According to r2SCAN, FeCo (space group P21/m, monoclinic) has a density of states within about 0.2 eV of the Fermi level of 0.570 states/eV per atom, a mean Fermi velocity of 4.691 10⁵ m/s, a spin polarisation near the Fermi level of -53.84 % and a largest spin moment on one atom of 2.780 μB. In the lab, Fe0.5Co0.5 (alloy) shows an ordered moment of 2.9 μB (for Fe, neutron diffraction).